CoLaO$_6$PbSb (space group Pc)
functional: r2SCAN+U
E$_{form}$: -2.11 eV/atom

CsGeI$_6$La (space group P312)
functional: r2SCAN+rVV10
E$_{form}$: -1.23 eV/atom

AtCl$_2$Tl$_3$ (space group C2/c)
functional: r2SCAN+rVV10
E$_{form}$: -0.94 eV/atom

YbMo6S8 (space group R-3)
functional: r²SCAN
E$_{form}$: -1.04 eV/atom

Rb$_5$CmO$_4$ (space group Pmmn)
functional: r2SCAN+rVV10
E$_{form}$: -1.79 eV/atom

Ag$_3$La$_6$N (space group P2$_1$/c)
functional: r²SCAN
E$_{form}$: -0.41 eV/atom

PdRe$_3$ (space group P6$_3$/mmc)
functional: r²SCAN
E$_{form}$: -0.06 eV/atom

EuNaO$_8$W$_2$ (space group I-4)
functional: r²SCAN
E$_{form}$: -2.60 eV/atom

Bi$_2$In (space group P2$_1$/m)
functional: r2SCAN+rVV10
E$_{form}$: 0.03 eV/atom

AlMnRhRu (space group F-43m)
functional: r²SCAN
E$_{form}$: -0.66 eV/atom

Al$_3$GeV$_{12}$ (space group Pmmm)
functional: r²SCAN
E$_{form}$: -0.23 eV/atom

RbTiPo2 (space group C2/c)
functional: r2SCAN+rVV10
E$_{form}$: -0.78 eV/atom

Na$_3$Np$_2$Se$_6$V (space group C2/m)
functional: r²SCAN
E$_{form}$: -1.57 eV/atom

ordered Sr$_{0.5}$Ca$_{0.5}$Ag (space group P4/mmm)
functional: r²SCAN
E$_{form}$: -0.25 eV/atom

CaPd5P (space group P4/mmm)
functional: r²SCAN
E$_{form}$: -0.62 eV/atom

Rb$_2$S$_4$Si (space group C2/m)
functional: r2SCAN+rVV10
E$_{form}$: -1.14 eV/atom

Li$_4$NaO$_5$Ta (space group C2/m)
functional: r²SCAN
E$_{form}$: -2.44 eV/atom

AgNiY$_2$ (space group Amm2)
functional: r²SCAN
E$_{form}$: -0.29 eV/atom

CoLa$_8$Ru$_2$ (space group C2/m)
functional: r²SCAN
E$_{form}$: -0.15 eV/atom

Ga$_3$In$_4$Sn$_2$ (space group C2/c)
functional: r²SCAN
E$_{form}$: 0.09 eV/atom

Sc2MgAu2 (space group P4/mbm)
functional: r²SCAN
E$_{form}$: -0.75 eV/atom

Br$_9$Cs$_3$Gd$_2$ (space group R-3c)
functional: r2SCAN+rVV10
E$_{form}$: -2.15 eV/atom

IOPm (space group P4/nmm)
functional: r2SCAN+rVV10
E$_{form}$: -3.01 eV/atom

Br$_2$Cl$_2$ORbTa (space group C2)
functional: r2SCAN+rVV10
E$_{form}$: -1.97 eV/atom

Cs$_2$F$_7$KSn$_2$ (space group C2/m)
functional: r²SCAN
E$_{form}$: -2.66 eV/atom

MnPd5Au6 (space group Immm)
functional: r²SCAN
E$_{form}$: -0.20 eV/atom

LaNiCuSn2 (space group P4/nmm)
functional: r²SCAN
E$_{form}$: -0.52 eV/atom

B$_4$Ir$_3$La$_2$Pd$_2$ (space group Fmmm)
functional: r²SCAN
E$_{form}$: -0.68 eV/atom

CuPPd$_2$ (space group Pnma)
functional: r²SCAN
E$_{form}$: -0.35 eV/atom

HfPoSe$_4$ (space group P2/m)
functional: r2SCAN+rVV10
E$_{form}$: -0.81 eV/atom

BaNa$_2$OTe (space group P4/mmm)
functional: r2SCAN+rVV10
E$_{form}$: -1.75 eV/atom

MgZrAuZn (space group F-43m)
functional: r²SCAN
E$_{form}$: -0.46 eV/atom